Calculated properties

Crystal  Space group  Method  Average volume per atom [A^3/atom]
ScIrCo2  P4/mmm  DFT (LDA)  12.5
ZrSc2Pt3Hg3  Amm2  DFT (r2SCAN)  19.2
Hf3ZrC2Te2  P3m1  DFT (PBEsol)  17.2
tetragonal CIn2NSc6  P4/mmm  SevenNet-0 (machine-learned potential)  18.4